DFT results

Compound	Space group	Theory	E$_f$ [eV/atom]
F6 In1 K1 Li2	R$\bar{3}$, no. 148	DFT-PBEsol	-2.78